Simulation summary

| Compound | System | Theory | Remark | Binding energy of occupied level 2 (counted from the highest, with levels of like energy grouped) [eV] | Binding energy of occupied level 3 (counted from the highest, with levels of like energy grouped) [eV] | Binding energy of occupied level 4 (counted from the highest, with levels of like energy grouped) [eV] | Binding energy of occupied level 5 (counted from the highest, with levels of like energy grouped) [eV] | Binding energy of occupied level 6 (counted from the highest, with levels of like energy grouped) [eV] | Binding energy of occupied level 7 (counted from the highest, with levels of like energy grouped) [eV] |
|---|---|---|---|---|---|---|---|---|---|
| gaseous ZnCl2(NMe3) | name: dichloro(trimethylamine)zinc | G0W0@ωB97X-D3(BJ)//ωB97X-D3(BJ) | not checked against measurements | 10.7 | 11.1 | 11.4 | 11.7 | 13.0 | 14.2 |
| gaseous ZnMe(CH2tBu) | name: methyl(neopentyl)zinc | G0W0@ωB97X-D3(BJ)//ωB97X-D3(BJ) | not checked against measurements | 11.0 | 11.3 | 11.9 | 12.7 | 13.0 | 13.4 |
| gaseous ZnCl2(PMe3) | name: dichloro(trimethylphosphine)zinc | G0W0@ωB97X-D3(BJ)//ωB97X-D3(BJ) | not checked against measurements | 10.4 | 10.8 | 11.2 | 11.4 | 12.9 | 13.2 |
| gaseous [AlMe2Cl]2 | name: chlorodimethylaluminium dimer | G0W0@ωB97X-D3(BJ)//ωB97X-D3(BJ) | not checked against measurements | 10.4 | 11.2 | 11.9 | 12.4 | 12.8 | 13.3 |
| gaseous AlMe(NMe3) | name: methyl(trimethylamine)aluminium | G0W0@ωB97X-D3(BJ)//ωB97X-D3(BJ) | not checked against measurements | 9.9 | 11.9 | 12.9 | 13.8 | 14.1 | 14.9 |
| gaseous Al(O2CH) | name: (formato)aluminium | G0W0@ωB97X-D3(BJ)//ωB97X-D3(BJ) | not checked against measurements | 12.3 | 14.0 | 16.1 | 16.9 | 17.7 | 21.2 |
| gaseous SnH3(CF3) | name: trihydrido(trifluoromethyl)tin | G0W0@ωB97X-D3(BJ)//ωB97X-D3(BJ) | not checked against measurements | 12.6 | 15.0 | 15.6 | 16.6 | 17.1 | 19.6 |
| gaseous SnMe3(NC4H8) | name: trimethyl(pyrrolidino)tin | G0W0@ωB97X-D3(BJ)//ωB97X-D3(BJ) | not checked against measurements | 10.2 | 10.7 | 11.5 | 11.9 | 12.7 | 13.7 |